{"compound": "PbNbO3", "space_group": "Pm-3m", "method": "MACE-MPA-0 (machine-learned potential)", "bulk modulus K [GPa]": 176}
{"compound": "Ti₂ZrTaGe₄Si₄", "space_group": "C222, no. 21", "method": "PET-OMAD-S (machine-learned potential)", "bulk modulus K [GPa]": 133}
{"compound": "Ge₇C", "space_group": "P-43m, no. 215", "method": "DFT (LDA)", "bulk modulus K [GPa]": 89}
{"compound": "TiTa₂NbC₄", "space_group": "R3m, no. 160", "method": "PET-OMAD-S (machine-learned potential)", "bulk modulus K [GPa]": 278}
{"compound": "PdAuSn₈", "space_group": "C222, no. 21", "method": "DFT-PBEsol", "bulk modulus K [GPa]": 65}
{"compound": "TiNbRu4Al2", "space_group": "R-3m", "method": "DFT-PBEsol", "bulk modulus K [GPa]": 238}
{"compound": "Cd₃F₂Br₄", "space_group": "I4/mmm, no. 139", "method": "DFT-PBE", "bulk modulus K [GPa]": 26}
{"compound": "Cd₆Te₅Se", "space_group": "P31m, no. 157", "method": "PET-OMat-S+D3(BJ) (machine-learned potential)", "bulk modulus K [GPa]": 41}
{"compound": "Hg₂TeS", "space_group": "P-4m2, no. 115", "method": "DFT (LDA)", "bulk modulus K [GPa]": 54}
{"compound": "PtPdGe₂", "space_group": "Pmn2₁, no. 31", "method": "PET-MAD-S 1.6 (machine-learned potential)", "bulk modulus K [GPa]": 130}
{"compound": "MgSiO3", "space_group": "C2/m", "method": "DFT-PBEsol", "bulk modulus K [GPa]": 171, "experiment": "MgSiO3 (akimotoite): bulk modulus = 212 GPa (adiabatic)"}
{"compound": "MgZnSnGeO₆", "space_group": "R3, no. 146", "method": "rigid-ion Morse (force field)", "bulk modulus K [GPa]": 161}
{"compound": "B₂SbAs", "space_group": "P-4m2, no. 115", "method": "PET-OMAD-S (machine-learned potential)", "bulk modulus K [GPa]": 114}
{"compound": "ZrSnSi₂O₈", "space_group": "Immm, no. 71", "method": "SevenNet-l3i5 (machine-learned potential)", "bulk modulus K [GPa]": 228}
{"compound": "SnGeS2Se2", "space_group": "Pm", "method": "MACE-MPA-0+D3(BJ) (machine-learned potential)", "bulk modulus K [GPa]": 35}
{"compound": "Mn₂CoNi", "space_group": "P4/mmm, no. 123", "method": "MACE-MPA-0 (machine-learned potential)", "bulk modulus K [GPa]": 161}